Computed values

GaN, Au dopant on a Ga site (AuGa), charge -1, spin 1/2, about C3v symmetry, nucleus: Ga with 4 N at 1.88 to 1.96 Å, 3.21 Å from the atom with the most spin, mean of 6 alike by hybrid DFT (HSE06) (remark: the isotropic part lacks core polarization) -> ⁶⁹Ga principal hyperfine coupling constant (smallest in magnitude) -3.95 MHz, middle principal value of A(⁶⁹Ga) by magnitude -4.89 MHz, largest-magnitude principal value of the ⁶⁹Ga hyperfine tensor -5.17 MHz
zinc-blende GaAs (F-43m), Co on Ga's site, charge -1, spin 3/2, about Td symmetry, nucleus: Ga with 4 As at 2.43 to 2.46 Å, 3.98 Å from the atom with the most spin, mean of 12 alike by hybrid DFT (HSE06) (remark: the isotropic part lacks core polarization) -> ⁶⁹Ga principal hyperfine coupling constant (smallest in magnitude) 11.0 MHz, middle principal value of A(⁶⁹Ga) by magnitude 11.1 MHz, largest-magnitude principal value of the ⁶⁹Ga hyperfine tensor 13.1 MHz
beta-Ga2O3, Ti–Al complex (TiGa–AlGa), charge 0, spin 1/2, on the Ga site with 6 O at a mean 2.00 Å and the Ga site with 6 O at a mean 2.00 Å, about C1 symmetry, nucleus: Ga with 4 O at 1.83 to 1.86 Å, 3.46 Å from the atom with the most spin by hybrid DFT (HSE06) (remark: rough, as it's sensitive to the k-mesh; the isotropic part lacks core polarization) -> ⁶⁹Ga principal hyperfine coupling constant (smallest in magnitude) 7.12 MHz, middle principal value of A(⁶⁹Ga) by magnitude 7.26 MHz, largest-magnitude principal value of the ⁶⁹Ga hyperfine tensor 8.90 MHz
GaP, Os dopant on a Ga site (OsGa), charge 0, spin 1/2, about C3v symmetry, nucleus: Ga with 4 P at 2.36 Å, 7.78 Å from the atom with the most spin, mean of 3 alike by hybrid DFT (HSE06) (remark: the isotropic part lacks core polarization) -> ⁶⁹Ga principal hyperfine coupling constant (smallest in magnitude) 19.3 MHz, middle principal value of A(⁶⁹Ga) by magnitude 19.7 MHz, largest-magnitude principal value of the ⁶⁹Ga hyperfine tensor 22.3 MHz
HfZrO4 (Pc), F on O's site next to Ga on Hf's site, polar orthorhombic phase, Hf and Zr in alternate (001) planes, charge +1, spin 1/2, on the O site with 2 Hf and 1 Zr at a mean 2.11 Å, about C1 symmetry, nucleus: Ga with 5 O at 1.89 to 2.05 Å, part of the defect, 2.02 Å from the atom with the most spin by hybrid DFT (HSE06) (remark: a lower, rearranged state exists; the isotropic part lacks core polarization) -> ⁶⁹Ga principal hyperfine coupling constant (smallest in magnitude) -73.4 MHz, middle principal value of A(⁶⁹Ga) by magnitude -73.9 MHz, largest-magnitude principal value of the ⁶⁹Ga hyperfine tensor -76.9 MHz